Computed values

harmonic transition-state theory on rev-vdW-DF2 run on dissociation of adsorbed SiH₂I₂ into adsorbed SiH₂I and I on Br-covered, Si-terminated tetragonal WSi₂(112) (6.4 Br nm⁻²), slab area 1.24 × 10⁻¹⁴ cm² per cell (remark: this method missed its lab check on clean surfaces' barriers; the surface itself rearranges; the layer rearranges into a higher form than its reference, and a lower one may exist; the layer has a lower arrangement that the search missed) finished: log10 of the backward rate constant in s⁻¹ (300 °C, per site at unit coverages) = -0.6
harmonic transition-state theory on rev-vdW-DF2 run on reaction HfCp2(NH)* + H* → HfCp(NH)* + CpH* on Hf/N-terminated HfN(100) (remark: this method missed its lab check on barriers; the saddle is only one stage's, and another may be higher; the barrier may be far too high, as the path may not begin at the reactant's lowest pose; DFT didn't follow the whole path) finished: log10 of the backward rate constant in s⁻¹ (300 °C, per site at unit coverages) = 0.9
harmonic transition-state theory on optB88-vdW//rev-vdW-DF2 run on the reaction SiH4* → SiH3* + H* on Rh(111) precovered with 2.5 Me-amd per nm², 1.57 nm² cell, Me-amd: N,N'-dimethylacetamidinate (remark: the same calculation in rev-vdW-DF2 missed its lab check on clean surfaces' barriers; a bond is so stretched that an adsorbate may be little more than its pieces; the path may rise further; only an estimate, as no saddle converged) finished: log10 of the backward rate constant in s⁻¹ (300 °C, per site at unit coverages) = -8.3
harmonic transition-state theory on RPBE//rev-vdW-DF2 run on decomposition of AlH(CH₃)₂* to Al(CH₃)₂* + H* over Al/Sc-terminated Al₃Sc(111) in the presence of preadsorbed atomic chlorine (8.6 atoms/nm²), slab area 1.16 × 10⁻¹⁴ cm² per cell (remark: the layer rearranges into a higher form than its reference, and a lower one may exist; the saddle has no imaginary mode on a rigid slab) finished: log10 of the backward rate constant in s⁻¹ (300 °C, per site at unit coverages) = 6.2
harmonic transition-state theory on rev-vdW-DF2 run on H₂(ads) → 2 H(ads) on the Ru(0001) surface with a preadsorbed MeCp coverage of 2.5 nm⁻², slab area 1.59 × 10⁻¹⁴ cm² per cell (remark: this method missed its lab check on clean surfaces' barriers) finished: log10 of the backward rate constant in s⁻¹ (300 °C, per site at unit coverages) = 6.2, log10 of the reaction probability per collision from the gas (300 °C, if the layer doesn't block it) = 0.0
harmonic transition-state theory on rev-vdW-DF2 run on reaction Co(Cp)* → Co(cyclo[CCHCHCHCH])* + H* on Co(0001) (remark: this method missed its lab check on barriers; an adsorbate's ring lies on the surface, and has nearly left its metal) finished: log10 of the backward rate constant in s⁻¹ (300 °C, per site at unit coverages) = 5.6
harmonic transition-state theory on optB88-vdW//rev-vdW-DF2 run on the reaction AlH(CH3)2Cl* + NiCl* → AlH(CH3)Cl* + Ni(CH3)Cl* on Al-terminated NiAl(100) (remark: the same calculation in rev-vdW-DF2 missed its lab check on barriers) finished: log10 of the backward rate constant in s⁻¹ (300 °C, per site at unit coverages) = 4.7
harmonic transition-state theory on rev-vdW-DF2 run on reaction SiC(CH3)(NCH3)2* → Me-amd* + Si* on Ni/Si-terminated NiSi(010) (axes b < a < c), Me-amd: N,N'-dimethylacetamidinate (remark: this method missed its lab check on barriers) finished: log10 of the backward rate constant in s⁻¹ (300 °C, per site at unit coverages) = 0.9
harmonic transition-state theory on optB88-vdW//rev-vdW-DF2 run on CoSi₂(111) surface reaction CoCl₂* → CoCl* + Cl* (Si-terminated slab, 16.1 at./nm² of preadsorbed Si), slab area 1.12 × 10⁻¹⁴ cm² per cell (remark: the same calculation in rev-vdW-DF2 missed its lab check on clean surfaces' barriers) finished: log10 of the backward rate constant in s⁻¹ (300 °C, per site at unit coverages) = 4.1, log10 of the reaction probability per collision from the gas (300 °C) = 0.0
harmonic transition-state theory on rev-vdW-DF2 run on Si₂H₆* dissociation to 2 SiH₃* on the Si termination of Mo₃Si(110), precovered with 7.4 Br per nm², slab area 1.35 × 10⁻¹⁴ cm² per cell (remark: this method missed its lab check on clean surfaces' barriers; the layer rearranges into a higher form than its reference, and a lower one may exist; an adsorbed state may be short-lived; the saddle has no imaginary mode on a rigid slab; the saddle is mainly another motion than the bond's breaking) finished: log10 of the backward rate constant in s⁻¹ (300 °C, per site at unit coverages) = -8.4
harmonic transition-state theory on rev-vdW-DF2 run on elementary step MoN(PF₃)₃* → Mo(PF₃)₃* + N* over Mo/N-terminated β-Mo₂N(001) (remark: this method missed its lab check on barriers) finished: log10 of the backward rate constant in s⁻¹ (300 °C, per site at unit coverages) = 8.1
harmonic transition-state theory on rev-vdW-DF2 run on H₂* → 2 H* on O-precovered Ir(211) (9.1 O/nm²), slab area 1.09 × 10⁻¹⁴ cm² per cell (remark: this method missed its lab check on clean surfaces' barriers; the layer rearranges into a lower form than its reference; the layer has a lower arrangement that the search missed; the search may have missed a lower arrangement of the layer; the saddle is mainly another motion than the bond's breaking) finished: log10 of the backward rate constant in s⁻¹ (300 °C, per site at unit coverages) = 7.8
harmonic transition-state theory on RPBE//rev-vdW-DF2 run on the reaction SiHCl3* → SiCl3* + H* on Si-terminated tetragonal MoSi2(112) precovered with 16.9 F per nm², 1.24 nm² cell (remark: the surface itself rearranges; the layer rearranges into a higher form than its reference, and a lower one may exist; the layer has a lower arrangement that the search missed; may include a further rebuilding of the surface; further bonds break past the saddle) finished: log10 of the backward rate constant in s⁻¹ (300 °C, per site at unit coverages) = -7.7
harmonic transition-state theory on optB88-vdW//rev-vdW-DF2 run on SiH₃CH₃* → CH₃* + SiH₃* on I-precovered, Si-terminated TaSi₂(10-12) (6.5 I/nm²), slab area 1.53 × 10⁻¹⁴ cm² per cell (remark: the same calculation in rev-vdW-DF2 missed its lab check on clean surfaces' barriers; the surface itself rearranges; the layer rearranges into a higher form than its reference, and a lower one may exist; an adsorbed state may be short-lived; the barrier may be far too high, as the path may not begin at the reactant's lowest pose; the search may have missed a lower arrangement of the layer; only an estimate, as no saddle converged) finished: log10 of the backward rate constant in s⁻¹ (300 °C, per site at unit coverages) = 8.3
harmonic transition-state theory on rev-vdW-DF2 run on the reaction CH3OH* + F* → CH3O* + HF* on Pt(111) (remark: this method missed its lab check on barriers) finished: log10 of the backward rate constant in s⁻¹ (300 °C, per site at unit coverages) = 11.4
harmonic transition-state theory on optB88-vdW//rev-vdW-DF2 run on the reaction CH3CH2I* → CH3CHI* + H* on Mo(110) precovered with 10.7 CO per nm², 1.12 nm² cell (remark: the same calculation in rev-vdW-DF2 missed its lab check on clean surfaces' barriers; the layer rearranges into a higher form than its reference, and a lower one may exist; an adsorbed state may be short-lived) finished: log10 of the backward rate constant in s⁻¹ (300 °C, per site at unit coverages) = 7.9